First-principles data

crystal & symmetry & method & result \\
\hline
GeSi & C2/m & r2SCAN & V/N 22 Å3/atom \\
Sr3Th2PuN6 & C2/m & r2SCAN & absolute local spin moment on Pu including SOC 3.52 μB; total spin moment (SOC included) 3.83 μB per formula unit \\